When Ca2FeAsO6 (P4mm) is calculated with r2SCAN+U, the principal component of the electric field gradient at the calcium site is 1.40 ×10²¹ V/m², the calcium electric field gradient (EFG) asymmetry parameter is 0.64, the Ca quadrupolar coupling constant C_Q (absolute value) is 1.38 MHz, the maximum calcium nuclear quadrupole resonance (NQR) frequency is 0.283 MHz, the principal component of the electric field gradient at the iron site is -2.22 ×10²¹ V/m² and the iron electric field gradient (EFG) asymmetry parameter is 0.00.
When Y2MgRu (#62) is calculated with r²SCAN, the N_4d(E_F) of Y in states/(eV·Y atom) is 0.58 and the N_4d(E_F) of Ru in states/(eV·Ru atom) is 0.40.